Calculated properties

tetragonal BaC2 by DFT (LDA) -> theoretical band gap Eg 1.22 eV
W3NbS8 in P-6m2, No. 187, (0001) in-plane biaxial strain of +2.4%, no out-of-plane cell relaxation by revPBE -> theoretical band gap Eg 0.00 eV
CuPt-type GaInP2, under 1 GPa pressure by DFT (LDA) -> theoretical band gap Eg 0.66 eV; vs lab value: Ga0.5In0.5P (CuPt-ordered, R3m) at ambient pressure: band gap 1.85 eV (298 K, ordered alloy, smallest gap observed)
Ta2Sc3N3O4 in I-4m2, No. 119 by PW91 -> theoretical band gap Eg 0.00 eV
VTeSe, two-dimensional (2D) nanosheet by DFT-PBE -> theoretical band gap Eg 0.20 eV
Bi2SnZn in R3m, No. 160 by DFT-PBE -> theoretical band gap Eg 0.00 eV
TiTa2HfO8 in Pm, No. 6, under 8 GPa pressure by HSE03 -> theoretical band gap Eg 0.00 eV
HgZnS2 in P-4m2, No. 115, uniaxial strain ∥ [100]: +0.75% by GW (G₀W₀@PBE) -> theoretical band gap Eg 1.14 eV
Ru4Ge3Si in R3, No. 146 by DFT-PBE (remark: doubtful: the gap is so narrow that the bands may be crossed or inverted) -> theoretical band gap Eg 0.14 eV
SiC in Pnnm, No. 58 by HSE06@PBE -> theoretical band gap Eg 1.01 eV; vs lab value: SiC (hexagonal, P63mc): band gap 3.26 eV
CaSi2 in I41/amd, No. 141 by DFT-r2SCAN -> theoretical band gap Eg 0.00 eV; vs lab value: band gap 0 eV (α-ThSi2 type, a metal, no gap)
Pd3CoB2 in Fmm2, No. 42, cell parameters taken from CoNi3B2 by optB86b-vdW -> theoretical band gap Eg 0.00 eV
Al3InN4 in P3m1, No. 156 by DFT-HSE06 -> theoretical band gap Eg 2.60 eV
V3Nb2TaN6 in Pm, No. 6, uniaxial strain ∥ [010]: -3% by DFT-PBE -> theoretical band gap Eg 0.00 eV
HfSiO4 in P-4m2 by GW (G₀W₀@PBE) -> theoretical band gap Eg 3.59 eV; vs lab value: HfSiO4 (amorphous): band gap 6.0 eV
GeS in R3m, No. 160, -1.5% equibiaxial strain in (0001) by GW (G₀W₀@PBE) (remark: doubtful: the gap is so narrow that the bands may be crossed or inverted) -> theoretical band gap Eg 0.10 eV; vs lab value: unstrained GeS (orthorhombic, Pnma): band gap 1.65 eV (direct)
SnCo2CaO6 in R32, No. 155 by DFT-PBEsol (remark: doubtful: the gap is so narrow that the bands may be crossed or inverted) -> theoretical band gap Eg 0.06 eV
AuNi2Ir in Pmmm, No. 47 by DFT-PBE -> theoretical band gap Eg 0.00 eV
Co2RbAs2 in I4/mmm, No. 139 by DFT-r2SCAN -> theoretical band gap Eg 0.00 eV
GeO2 in P6422, No. 181 by DFT-PBEsol -> theoretical band gap Eg 3.21 eV; vs lab value: GeO2 (amorphous): optical gap 5.6 eV (absorption edge, fused glass)
In3Y2BN6 in Cm, No. 8 by HSE03 -> theoretical band gap Eg 1.39 eV
BaSrTi2O6 in P4/mmm, +0.75% uniaxial strain along [001] by DFT-PBE -> theoretical band gap Eg 1.72 eV; vs lab value: Ba0.5Sr0.5TiO3 (alloy, Pm-3m): optical gap 3.05 eV (film, spin-coated at 5500 rpm on Si, annealed at 850 C, Tauc plot from reflectance)
Lu2RbCsSe4 in P-1, No. 2, chemically ordered, C2/m by HSE06@PBE -> theoretical band gap Eg 2.83 eV
Bi2O3 in P42/mcm, No. 132 by revTPSS -> theoretical band gap Eg 0.00 eV; vs lab value: Bi2O3 (phase not stated): band gap 2.8 eV (300 K, direct)